DFT results

At the PBE level, MnPt2N [I4/mmm, no. 139] shows a magnetic moment per atom of 0.80 μB/atom.